First-principles data

ordered W0.75Mo0.25S2 (space group No. 44), -3% uniaxial deformation along [100] / rev-vdW-DF2 / hole effective mass mh* harmonically averaged over directions 0.707 m₀
phenacite-type germanium(IV) nitride, (0001) biaxial strain, ε = +1% / PBE (remark: doubtful) / hole effective mass mh* harmonically averaged over directions 4.053 m₀ / E(ε) − E(0) 3.047 meV atom⁻¹
MgGaSe2I (space group No. 10) / r2SCAN / hole effective mass mh* harmonically averaged over directions 0.410 m₀
InGaN2 (space group Cm), +3.6% shear strain between [100] and [010] / PBE+D3(BJ) / hole effective mass mh* harmonically averaged over directions 0.144 m₀ / E(ε) − E(0) 3.273 meV atom⁻¹ / shear stress τ 2.149 GPa